Calculated properties

Calculations on Ti3Ge in I-4 with r2SCAN meta-GGA yield a density of 5.36 g/cm³, an energy above competing phases of 16 meV/atom, a cohesive energy of 4.97 eV/atom and a states at Fermi level of 0.82 per eV per atom. Calculations on WAl3 in P63/mmc with r2SCAN meta-GGA yield a density of 7.34 g/cm³, an energy above competing phases of 214 meV/atom, a cohesive energy of 4.67 eV/atom and a states at Fermi level of 0.69 per eV per atom. Calculations on α-zirconium nitride chloride in Pmmn with r2SCAN meta-GGA yield a density of 3.79 g/cm³, an energy above competing phases of 40 meV/atom and a cohesive energy of 5.99 eV/atom. Calculations on Tc3Mo3NaTe3Se5 in P1 with r2SCAN+rVV10 yield a density of 6.89 g/cm³, an energy above competing phases of -23 meV/atom and a cohesive energy of 4.63 eV/atom. Calculations on Ta3CsTe3 in P63/m with r2SCAN meta-GGA yield a density of 7.80 g/cm³, an energy above competing phases of 86 meV/atom, a cohesive energy of 4.99 eV/atom and a states at Fermi level of 0.13 per eV per atom. Calculations on Au2RbCs in Fm-3m with r2SCAN meta-GGA yield a density of 6.84 g/cm³. With r2SCAN meta-GGA, we obtain for strontium orthostannate in Cmce a density of 5.71 g/cm³, an energy above competing phases of -10 meV/atom and a cohesive energy of 5.24 eV/atom. With r2SCAN meta-GGA, we obtain for W3MoRe2C6 in P-6 a density of 14.77 g/cm³, an energy above competing phases of 34 meV/atom, a cohesive energy of 7.63 eV/atom and a states at Fermi level of 0.22 per eV per atom. With r2SCAN meta-GGA, we obtain for indium monosulfide in Pnnm a density of 4.91 g/cm³, an energy above competing phases of -37 meV/atom and a cohesive energy of 3.38 eV/atom. Measurements on it find a density of 5.18 g/cm³. Calculations on HfSc2NaO2N2 in R-3m with r2SCAN+rVV10 yield a density of 6.36 g/cm³, an energy above competing phases of 18 meV/atom, a cohesive energy of 6.60 eV/atom and a states at Fermi level of 0.11 per eV per atom. Calculations on Be15Pd2Li in P3m1 with r2SCAN meta-GGA yield a density of 3.67 g/cm³, an energy above competing phases of 14 meV/atom, a cohesive energy of 3.91 eV/atom and a states at Fermi level of 0.11 per eV per atom. Calculations on Sn2Zn2As3P in C2 with r2SCAN+rVV10 yield a density of 5.34 g/cm³, an energy above competing phases of 2 meV/atom and a cohesive energy of 3.13 eV/atom. With r2SCAN+rVV10, we obtain for Tl2SnS3 in Pnma a density of 6.21 g/cm³ and a cohesive energy of 3.37 eV/atom. When Tl2SnS3 (monoclinic, C2/m) is measured, the density is 6.3 g/cm³ (calculated from lattice parameters, X-ray density). Calculations on CuCaB3As in I4/mmm with r2SCAN meta-GGA yield a density of 4.48 g/cm³, an energy above competing phases of 54 meV/atom, a cohesive energy of 5.07 eV/atom and a states at Fermi level of 0.14 per eV per atom. Calculations on Ir2Te5 in Pnnm with r2SCAN+rVV10 yield a density of 9.77 g/cm³, an energy above competing phases of 46 meV/atom, a cohesive energy of 4.22 eV/atom and a states at Fermi level of 0.57 per eV per atom. With r2SCAN+rVV10, we obtain for CdBiBaKO6 in F-43m a density of 6.45 g/cm³, an energy above competing phases of 221 meV/atom, a cohesive energy of 3.81 eV/atom and a states at Fermi level of 0.64 per eV per atom. Calculations on Tl5CdZrLu in P4mm with r2SCAN meta-GGA yield a density of 11.10 g/cm³, an energy above competing phases of 75 meV/atom, a cohesive energy of 2.75 eV/atom and a states at Fermi level of 0.52 per eV per atom. With r2SCAN meta-GGA, we obtain for Fe10MnTa9Sb10 in Pmm2 a density of 11.07 g/cm³, an energy above competing phases of 55 meV/atom, a cohesive energy of 5.03 eV/atom and a states at Fermi level of 0.09 per eV per atom. With r2SCAN+U, we obtain for MoSmO3 in Cmcm a density of 7.83 g/cm³ and an energy above competing phases of 37 meV/atom. Calculations on magnesium arsenide in Fdd2 with r2SCAN+rVV10 yield a density of 3.23 g/cm³, an energy above competing phases of 64 meV/atom and a cohesive energy of 3.03 eV/atom. Experimentally, Mg3As2 (cubic, Ia-3) has a density of 3.148 g/cm³ (298 K). With HSE06 hybrid DFT, we obtain for Y4Si3 in I-43d a density of 4.31 g/cm³ and an energy above competing phases of 15 meV/atom. Calculations on Si2BO4N in P63/m with r2SCAN+rVV10 yield a density of 1.82 g/cm³, an energy above competing phases of 94 meV/atom and a cohesive energy of 6.57 eV/atom. With r2SCAN meta-GGA, we obtain for AlAgK2SbAs in C2/m a density of 4.09 g/cm³, an energy above competing phases of 39 meV/atom and a cohesive energy of 2.78 eV/atom. Calculations on SrCuAsF in P4/nmm with r2SCAN+rVV10 yield a density of 5.71 g/cm³, an energy above competing phases of 12 meV/atom, a cohesive energy of 4.48 eV/atom and a states at Fermi level of 0.35 per eV per atom. With r2SCAN meta-GGA, we obtain for SnGe2N4 in R-3m a density of 6.30 g/cm³, an energy above competing phases of 91 meV/atom and a cohesive energy of 4.33 eV/atom. Calculations on RhRbS2 in R-3m with r2SCAN+rVV10 yield a density of 5.05 g/cm³, an energy above competing phases of -50 meV/atom and a cohesive energy of 4.13 eV/atom. Calculations on Sc2SeS in P63/mmc with r2SCAN meta-GGA yield a density of 4.35 g/cm³, an energy above competing phases of 90 meV/atom, a cohesive energy of 5.31 eV/atom and a states at Fermi level of 0.43 per eV per atom. Calculations on In2RhNi in P4/mmm with r2SCAN+rVV10 yield a density of 10.40 g/cm³, an energy above competing phases of 59 meV/atom, a cohesive energy of 4.32 eV/atom and a states at Fermi level of 0.49 per eV per atom. Calculations on Sc12Ni3N12H2 in Immm with r2SCAN meta-GGA yield a density of 4.72 g/cm³, an energy above competing phases of 38 meV/atom, a cohesive energy of 6.06 eV/atom and a states at Fermi level of 0.09 per eV per atom. Calculations on K2HgSnTe4 in I-4 with r2SCAN meta-GGA yield a density of 4.68 g/cm³, an energy above competing phases of 44 meV/atom and a cohesive energy of 2.46 eV/atom. Calculations on CuBO2 in I-42d with r2SCAN+U yield a density of 5.48 g/cm³ and an energy above competing phases of 155 meV/atom. With r2SCAN+rVV10, we obtain for H4BN in Amm2 a density of 1.00 g/cm³, an energy above competing phases of 61 meV/atom and a cohesive energy of 3.82 eV/atom. As measured, H4BN (orthorhombic) has a density of 0.95 g/cm³ (298 K, calculated from lattice parameters).